Computed values

With r2SCAN+rVV10 with HSE06 band edges, we obtain for the OsAl2(001) [I4/mmm]/GaSb(100) [F-43m] interface a VBO (OsAl2 − GaSb) of -0.620 eV and a CBO (OsAl2 − GaSb) of -0.200 eV. Calculations on the Ba2TiSi2O8(100) [P4bm]/Cs2S(001) [Pnma] interface with r2SCAN+rVV10 with HSE06 band edges yield a VBO (Ba2TiSi2O8 − Cs2S) of -3.88 eV and a CBO (Ba2TiSi2O8 − Cs2S) of -1.23 eV. With r2SCAN+rVV10, we obtain for Fm-3m Au(111) on I4/mcm Ta5Si3(110) a W_sep of 3.56 J/m2, a minimum distance across the interface d_min of 2.47 angstrom and a work function of Au minus that of Ta5Si3 of 1.05 eV. Calculations on BTO (Amm2) with r²SCAN yield a calculated smallest direct gap of 3.12 eV. In the lab, BaTiO3 (P4mm) shows a smallest direct gap of 3.05 eV (298 K, optical absorption).